Calculations on Al2AsP (P-4m2) (+2.4% (001) biaxial strain) with GGA-PBE yield a volume of 23 Å³ per atom.